According to PBEsol ΔSCF on r2SCAN+rVV10 geometries, a surface Cu atom (bonded to 9 Cu, and to O of the adsorbate; 0.1 Å above the adsorbate-free surface's top heavy atom) beside intact adsorbed tBuOH on clean Cu(111) (adsorbed at an areal density of 1.14/nm²) (remark: its lab check passed, but had no case like this) has a core-level Cu 2p3/2 binding energy (from the Fermi level, calibrated to one measured line) of 932.43 eV and a core-level Cu 2p3/2 binding-energy shift (relative to the substrate's own line) of -0.38 eV.